Calculated properties

According to DFT-r2SCAN, a neutral nitrogen-site vacancy (V_N) in CaMn2NAs (Cmcm) (30-atom host supercell) has a mean outward shift of the defect site's first shell of neighbours of -0.209 Å and a largest shift of a host atom of 0.219 Å.
According to DFT-r2SCAN, a neutral antimony antisite on the gallium site (Sb_Ga) in Ni5Ga2Sb (I4/mmm) (32-atom host supercell) has a mean outward shift of the defect site's first shell of neighbours of 0.060 Å and a largest shift of a host atom of 0.088 Å.
At the DFT-r2SCAN level, a neutral arsenic antisite on the phosphorus site (As_P) (site 4 of 6) in Ga3AlP3As (Pmm2) (32-atom host supercell) shows a mean outward shift of the defect site's first shell of neighbours of 0.056 Å and a largest shift of a host atom of 0.060 Å.
At the DFT-r2SCAN level, a neutral arsenic antisite on the niobium site (As_Nb) (site 5 of 5) in TaNb5As2P4 (P1) (48-atom host supercell) shows a mean outward shift of the defect site's first shell of neighbours of 0.051 Å and a largest shift of a host atom of 0.158 Å.
At the DFT-r2SCAN level, a neutral Ta-on-Zr antisite (site 2 of 2) in Zr3Ta5C8 (C2/m) (48-atom cell) shows a mean outward shift of the defect site's first shell of neighbours of -0.055 Å and a largest shift of a host atom of 0.058 Å.
According to DFT-r2SCAN, a neutral Ag vacancy (site 1 of 2) in Ag4Zn3 (I4/mmm) (35-atom cell) has a mean outward shift of the defect site's first shell of neighbours of -0.117 Å and a largest shift of a host atom of 0.334 Å.
According to DFT-PBEsol, a neutral titanium-site vacancy (V_Ti) in Ba3HfTi2O9 (P-3m1) (30-atom host supercell) has a mean outward shift of the defect site's first shell of neighbours of 0.166 Å and a largest shift of a host atom of 0.192 Å.
At the DFT-r2SCAN level, a neutral Si vacancy (site 8 of 15) in SnSi15 (P3m1) (64-atom cell) (remark: doubtful: the cells may differ in a second way, such as a distortion that only some of them made, so their differences needn't come from the stated change) shows a mean outward shift of the defect site's first shell of neighbours of 0.061 Å and a largest shift of a host atom of 0.285 Å.
At the DFT-PBEsol level, a neutral iron-site vacancy (V_Fe) (site 3 of 6) in MnFe14Co (Cmmm) (32-atom host supercell) shows a mean outward shift of the defect site's first shell of neighbours of -0.051 Å and a largest shift of a host atom of 0.071 Å.
At the DFT-r2SCAN level, a neutral cobalt-site vacancy (V_Co) (next to 6 Co and 6 Ir) in Ir3Co5 (I4/mmm) (32-atom host supercell) shows a mean outward shift of the defect site's first shell of neighbours of -0.012 Å and a largest shift of a host atom of 0.049 Å.
At the DFT-r2SCAN level, a neutral oxygen-site vacancy (V_O) in CoGaB2O6 (R-3) (40-atom host supercell) shows a mean outward shift of the defect site's first shell of neighbours of 0.778 Å and a largest shift of a host atom of 0.971 Å.
According to DFT-r2SCAN, a neutral Al vacancy (site 2 of 4) in AgAl7 (R-3m) (32-atom cell) has a mean outward shift of the defect site's first shell of neighbours of -0.028 Å and a largest shift of a host atom of 0.071 Å.
According to DFT-r2SCAN, a neutral molybdenum-site vacancy (V_Mo) (site 1 of 2) in MoN (P63/mmc) (32-atom host supercell) has a mean outward shift of the defect site's first shell of neighbours of 0.045 Å and a largest shift of a host atom of 0.192 Å.
According to DFT-r2SCAN, a neutral selenium antisite on the sulfur site (Se_S) in Sr3SSe2 (Immm) (30-atom host supercell) has a mean outward shift of the defect site's first shell of neighbours of 0.050 Å and a largest shift of a host atom of 0.051 Å.
At the DFT-r2SCAN level, a neutral nickel antisite on the platinum site (Ni_Pt) in Fe3PtNi4 (I4/mmm) (32-atom host supercell) shows a mean outward shift of the defect site's first shell of neighbours of -0.044 Å and a largest shift of a host atom of 0.049 Å.
According to DFT-r2SCAN, a neutral germanium-site vacancy (V_Ge) (site 4 of 8) in TaMo2RuGe8 (Pm) (24-atom host supercell) has a mean outward shift of the defect site's first shell of neighbours of 0.006 Å and a largest shift of a host atom of 0.100 Å.